Calculated properties

matlockite-type yttrium oxide chloride, substitutional barium on the yttrium site, 1 in 8
functional: mBJ
net magnetic moment of the simulation cell (spin only): 1 μB
max. atomic spin moment ms: 0.194 μB

gamma-TiAl [P4/mmm], (101) surface, 6.9 Å film
functional: PBEsol
density of states within about 0.2 eV of the Fermi energy: 1.274 states/eV per atom

Pt2Mo-type VNi2(110) surface, 10.2 Å film
functional: LDA
E_vac − EF: 5.14 eV

HfWC [P3m1, trigonal], substitutional nitrogen on the carbon site, 1 in 9
functional: PBEsol
density of states within about 0.4 eV of the Fermi energy: 0.396 states/eV per atom

SnGeSSe [Pmc21], sheet, 2 layers
functional: HSE06@PBE
remark: doubtful
ionization potential: 5.16 eV

beta-trigermanium tetranitride(0001) surface [P63/m, hexagonal], 7.7 Å film
functional: GLLB-SC
computed electronic band gap: 2.21 eV

2H-gallium monoarsenide(10-10) surface, 13.8 Å film
functional: PBE
remark: doubtful: it includes the strain energy of another functional's geometry
γ_surf: 0.47 J m⁻²
experimental value: GaAs (zinc-blende, F-43m): surface energy = 0.86 J/m² ((110) face)

Sb2Se2Te [R3m, rhombohedral], neutral native antimony interstitial, 35-atom cell
functional: PBE+D3(BJ)
computed E_gap (HOMO-LUMO): 0.000 eV

perovskite-type rubidium niobate [Amm2, orthorhombic]
functional: PBEsol
computed widest band gap in the vicinity of the Fermi level: 2.142 eV
computed E_gap (HOMO-LUMO): 2.142 eV

MnP-type PdSi [Pnma], (001) surface, 9.1 Å film
functional: PBEsol
density of states at the Fermi energy: 0.532 states/eV per atom

Ti4Si3Ge [Cmmm], Sc substituting for Ti (site 1 of 2), 25% Sc
functional: LDA
density of states within about 0.4 eV of the Fermi energy: 0.666 states/eV per atom

Cd2In3AlO8 [R-3m]
functional: optB88-vdW
remark: doubtful
direction-averaged hole mass mh (harmonic mean): 1.663 m_e